Computed values

[MACE-MPA-0 (machine-learned potential)] VSnS2Se2 (P-3m1), Al substituting for Sn, 1 in 4 (remark: doubtful: it includes the strain energy of another functional's geometry): substitution energy = -1.51 eV
[r²SCAN] ordered CdSe0.75Te0.25 (Amm2), neutral missing Cd atom (next to 4 Se), 32-atom cell, from the pure elements: formation energy = 3.64 eV